First-principles data

According to RPBE//r2SCAN+rVV10, the reaction O-H* + SiMe3(NHSiMe3) + H2O → O-SiMe3* + SiMe3(NH2) + H2O (first ligand exchange) on (101) surface of α-cristobalite SiO<sub>2</sub> with 4.9 Q³ silanols per nm² (computational cell spanning 1.63 nm^2) (remark: not checked against measurements) has a pre-reaction co-adsorption energy of both molecules, negative if bound of -0.07 eV, an energy of the separated products relative to the separated reactants of -0.53 eV, an overall reaction energy at the most favourable site found (isolated reactants → isolated products) of -0.50 eV, a ΔE (separated reactants → adsorbed products, before desorption) of -0.82 eV and a desorption energy of both products into the gas phase of 0.29 eV. According to HISS, a near-interface interstitial H atom in the SiO<sub>2</sub>-on-GaN(1-100) stack (1.3 Å into the GaN layer from interface 2, coordination 1 N (q = +1) and 3 Ga (q = -1)) (remark: one site in one model; the H stays a proton, with its electrons on the stack's own atoms; its depth differs with its charge; the same calculation in HSE06 missed its lab check) has an effective Hubbard correlation energy U of the defect at charge 0 of -0.16 eV.